PdZnF$_6$ (space group R-3, No. 148), substitutional Ga impurity at the Zn site, 1/4 substitution; MACE-MPA-0 (machine-learned potential); substitutional energy -1.7 eV
Sc$_4$NS (space group C2/m, No. 12), substitutional B impurity at the N site, 1/6 substitution; DFT-PBEsol; substitutional energy 3.3 eV
scrutinyite-type SnO$_2$, substitutional B impurity at the Sn site, 1/8 substitution; MACE-MPA-0 (machine-learned potential); substitutional energy 1.8 eV
MgCr4S8 (space group R-3m), Ti substituting for Cr (site 2 of 2), 1 in 8; DFT-HSE06; substitutional energy -2.4 eV